First-principles data

| compound | symmetry | functional | volume per atom [Å³/atom] |
|---|---|---|---|
| lead hafnium zirconium sulfide Pb<sub>4</sub>HfZr<sub>3</sub>S<sub>12</sub> | Pm | r2SCAN | 24.5 |